DFT results

tetragonal Ca6RuO8 [#139], neutral interstitial H atom (H(i)), vs. pure elements, 30 atoms/cell by DFT-PBEsol => formation energy E_f 0.35 eV